formula	symmetry	case	functional	remark	result
F/a-Al$_{2}$O$_{3}$ at 7.2 F atoms nm⁻²	-	Cl atom (bonded to Ta, and to Al of the surface; Cl-Ta 2.72 Å, Cl-surface Al 2.31 Å) of intact adsorbed TaCl5, coverage 0.90 per nm²	r²SCAN on r²SCAN+rVV10 geometries	one small patch, and a learned potential made the glass; the surface is metastable, as it has a lower form; a bond of the surface opens	ground-state partial charge on Cl from Bader analysis -0.76 e; QTAIM charge of Cl in the presence of the core hole, including the hole's charge -0.02 e; Bader electrons gained by the adsorbate upon core-hole creation (overestimates the charge transfer) 0.13
hexagonal lanthanum sesquioxide	-	point defect P$_{La}$, with the pure elements as reservoirs	rev-vdW-DF2 with HSE06 band edges	not checked against measurements	formation energy with the Fermi level at midgap 3.70 eV; favoured charge state with the Fermi energy at the middle of the band gap 2 e
indium gallium zinc oxide	P2/m	V$_{O}$-Sn$_{In}$ associate, with its cations ordered, on the In site with 6 O neighbours at a mean 2.19 Å and the O site with 1 Ga + 3 In neighbours at a mean 2.15 Å, net spin 0 μB at charge +3 and 1 μB at charge +2, in a metastable form at charge +2	r2SCAN	one charge is never the lowest (negative U); the pair isn't bound at some charges; one vibration describes it poorly; such barriers missed their lab check, and real ones can be far lower	classical h⁺ capture barrier (CCD curve crossing, q$_{initial}$ = +2) 0.12 eV
initially bare monoclinic HfO$_{2}$ ($\bar{1}$11) surface at a HF coverage of 0.8 nm⁻²	-	1.31 nm² cell	r²SCAN+rVV10	a rebuilt layer, which a real surface needn't reach	vacuum-level shift ΔE$_{vac}$ from the unmodified surface, with the slab-interior potential as reference -0.15 eV
hydroxylated α-cristobalite SiO$_{2}$(101) (single silanols, 4.9 OH/nm²)	-	band of the Si-O stretch of OH bonded to Si (mixed with the bend of OH bonded to Si; motion of the slab's own bonds; 3 modes per cell) at the reacting site before the step O-H* + MoOCl4 → O-MoOCl3* + HCl, 1.6 nm² cell	r²SCAN+rVV10	such values missed their lab check in r2SCAN+rVV10	lowest harmonic frequency in the band 891 1/cm; upper end of the band's harmonic frequency range 921 1/cm; harmonic frequency (E ⊥ surface) 920 1/cm; ν̃_harm for in-plane polarised light 904 1/cm
Ru(acac)2(CO)2 adsorbed on Ru(0001) precovered with 1.3 acac per nm²	-	1.59 nm² cell, acac: acetylacetonate	rev-vdW-DF2	this method missed its lab check on clean surfaces	adsorbate binding energy (negative = attractive) -2.91 eV; adsorption energy difference from the bare surface (positive if weaker) -0.03 eV
the gas-phase dissociation RhCp(N2)⁺ → Rh(N2) + Cp⁺	-	-	ωB97M-V//ωB97X-D3(BJ)	not checked against measurements	0 K dissociation energy 4.87 eV
reaction Ir(Me-amd)* + H* → Ir* + HMe-amd* on Si-terminated IrSi(011) (axes b < a < c)	-	HMe-amd: N,N'-dimethylacetamidine, Me-amd: N,N'-dimethylacetamidinate	r²SCAN+rVV10//rev-vdW-DF2	this method puts whole depositions too far uphill	ΔE of reaction with adsorbates at infinite separation 0.80 eV
gas-phase reaction GeH2Cl2 → GeHCl2 + H	-	-	a collision-limit estimate on r²SCAN-D4//PBE0-D3(BJ)	not checked against measurements	log10 of an upper bound on the high-pressure rate constant in s⁻¹ at 200 °C -18.4; log10 of an upper bound on the high-pressure rate constant in s⁻¹ at 300 °C -12.2; log10 of an upper bound on the high-pressure rate constant in s⁻¹ at 400 °C -7.8
WC	P-6m2	free-standing 1.17 nm thick (11-20) film, 8 atomic layers	r2SCAN	this method missed its lab check on elements' work functions; magnetic here, unlike the bulk, perhaps spuriously	work function 4.81 eV
rutile TiO2 with 2 Al for Ti and 1 O vacancy in 8 formula units	-	lowest arrangement found, (110) film clamped to the lattice of SnO2, space group P1, the ideal rutile cell's axes a ≤ b	PBEsol	not checked against measurements	length of lattice vector a 4.486 Å; unit-cell dimension b 4.590 Å; unit-cell dimension c 3.212 Å; formula unit volume V$_{fu}$ 32.99 Å^3; max. cell-angle deviation from 90° 3.9 deg
Al$_{7}$BN$_{8}$	Cm	point defect C$_{Al}$, an ordered alloy, on the 4b site with 4 N neighbours at a mean 1.90 Å, with the pure elements as reservoirs	r²SCAN with HSE06 band edges	not checked against measurements	formation energy with the Fermi level at midgap 5.73 eV; favoured charge state with the Fermi energy at the middle of the band gap 1 e
gas-phase electron-impact dissociative ionization e + NbF$_{5}$ → NbF$_{4}$⁺ + F + 2e	-	-	ωB97M-V//ωB97X-D3(BJ)	not checked against measurements	thermochemical reaction threshold ΔE(0 K) 13.48 eV
isolated neutral N–Cu atom pair	-	lowest electronic state found, relative to the separate atoms	scalar-relativistic ωB97M-V	not checked against measurements	interatomic potential at 0.125 Å 9781.9 eV; interatomic potential at 0.15 Å 7066.5 eV; interatomic potential at 0.2 Å 4000.1 eV; interatomic potential at 0.25 Å 2472.0 eV; interatomic potential at 0.3 Å 1642.4 eV; interatomic potential at 0.35 Å 1147.3 eV
amorphous multicomponent oxide with In, Ga and Zn cations in a mole ratio of 1:3:2	-	Ga atom (neighbours O at 1.81, 1.83, 1.88 and 1.91 Å; nearest metal Zn at 2.85 Å; 4.44 Å from the defect) at an O vacancy (charge +1; the missing O was bonded to 1 Ga and 3 Zn; nearest metals Zn at 1.4 Å, Ga at 1.6 Å, Ga at 3.2 Å, Zn at 3.2 Å and Ga at 3.6 Å)	HSE06 on r²SCAN geometries	a learned potential made the glass; this form is never the stable one in HSE06	s-orbital spin population in the atom's PAW sphere 0.001 electrons; atomic p spin population (PAW sphere) 0.001 electrons; d spin density integrated over the atom's PAW sphere 0.001 electrons
bare Cu(111)	-	ordered monolayer of the amine C6H7N (R-NH2 → RNH2*, R = phenyl), 5.21 molecules per nm², 2 per cell	rev-vdW-DF2	this kind of calculation missed its lab check; such tilts were far too large; not every molecule is bonded to the surface	average cant angle of the tails, measured from the surface normal 30.5 deg
the reaction Ti(N(CH3)2)4* → Ti(N(CH3)2)3* + N(CH3)2* on Si-terminated C54-TiSi2(111)	-	-	optB88-vdW//rev-vdW-DF2	this method puts whole depositions too far uphill	ΔE of reaction with adsorbates at infinite separation -0.29 eV
breakdown of WO(OH)Cl$_{2}$ already adsorbed on tungsten (110) into WOCl$_{2}$* and OH*	-	-	rev-vdW-DF2	this method puts whole depositions too far uphill	ΔE of reaction with adsorbates at infinite separation -0.10 eV
an isolated pair of neutral Re atoms	-	lowest electronic state found, relative to the separate atoms	scalar-relativistic LDA	not checked against measurements; lacks spin-orbit coupling, which matters here	interatomic potential at 1.1 Å 161.2 eV; interatomic potential at 1.2 Å 94.53 eV; interatomic potential at 1.3 Å 53.69 eV; interatomic potential at 1.4 Å 28.57 eV; interatomic potential at 1.5 Å 13.30 eV; interatomic potential at 1.6 Å 4.196 eV
SiGe (F-43m) with B on 3.12% of the Si sites (7.3×10²⁰ cm⁻³)	-	ordered alloy, periodic array of neutral dopants, at the undoped r2SCAN lattice, no spin-orbit coupling	r2SCAN	not checked against measurements	Fermi energy measured down from the top of the valence band in the dopant-free host with as many holes and a uniform neutralizing background 0.295 eV
h-BN-like AlN with 25% Sc substitution on the cation sublattice, layers constrained to be planar	-	clamped to the wurtzite phase's (0001) plane at -2% biaxial strain, one quasi-random Al36Sc12N48 cell	r²SCAN+rVV10	not checked against measurements	energy relative to the wz film 438.7 meV per formula unit
gaseous GaH2Ph⁺	-	doublet, cation of: dihydrido(phenyl)gallium	ωB97X-D3(BJ)	-	ZPE 2.784 eV
4H-carborundum	-	N$_{i}$-C$_{i}$ associate, 4H polytype, charge -1, on the C site with 4 Si at 1.89 Å	r2SCAN	-	QTAIM charge of a single C atom 2.6 Å away from the defect centre -2.80 e; QTAIM charge of a single C atom 2.7 Å away from the defect centre -2.77 e; QTAIM charge of a single Si atom 2.8 Å away from the defect centre 2.84 e; QTAIM charge of a single Si atom 3.0 Å away from the defect centre 2.79 e; QTAIM charge of a single Si atom 3.1 Å away from the defect centre 2.71 e; QTAIM charge of a single C atom 3.2 Å away from the defect centre -2.75 e
the aqueous cleavage of the Si-O bond of SiF3-OSi(OH)3 (a cluster model of SiO2) by F⁻ with NH4⁺	-	3 further explicit waters, etchant at 1 mol/L, its parts already together, associative path	r²SCAN-D4/SMD//B3LYP-D4	this method missed its lab check	ΔG‡ at 25 °C (maximum rise in G from the reactants or any prior minimum) 31.3 kJ mol⁻¹; log10 of the per-bond transition state theory rate in s⁻¹ at 25 °C with 1 M preformed etchant complex 7.3